DFT results

amorphous oxide with a metal composition of In:Ga:Zn = 1:1:2, O atom (neighbours Ga at 1.80 Å (which has 4 O), Ga at 1.86 Å (4 O), Zn at 1.96 Å (4 O); 3.42 Å from the defect) at interstitial H (charge -1; as H on metal; nearest metals Zn at 1.7 Å, Zn at 1.8 Å, Ga at 2.2 Å, Zn at 2.9 Å and Zn at 3.1 Å) by r2SCAN ΔSCF (remark: not checked against measurements; a learned potential made the glass; usually not the lowest form at this charge; includes a lasting rearrangement of the glass; without the cell's charged background, about 0.2 eV higher per unit of positive charge) -> core-level O 1s binding-energy shift (relative to its element's mean in the defect-free film) 0.35 eV